We ran r2SCAN+rVV10 on NaAcTe2 in R-3m and found that its total magnetic moment per atom is 0.0 μB/atom.
When ScPtIn in P-62m is calculated with r2SCAN, the total magnetic moment per atom is 0.0 μB/atom.
When SrYO2Cl in Cmcm is calculated with r2SCAN+rVV10, the total magnetic moment per atom is 0.0 μB/atom.
When Rh2YZr in Pm-3m is calculated with r2SCAN+rVV10, the total magnetic moment per atom is 0.0 μB/atom.
When AlB6Ga2Mg3 in P3m1 is calculated with r2SCAN, the total magnetic moment per atom is 0.0 μB/atom.
When Ra3LaCoO6 in R-3c is calculated with r2SCAN, the total magnetic moment per atom is 0.0 μB/atom.
We ran r2SCAN+rVV10 on CsPaO3 in Cmmm and found that its total magnetic moment per atom is 0.0 μB/atom.
When Li4N3Ta in Ibca is calculated with r2SCAN, the total magnetic moment per atom is 0.0 μB/atom.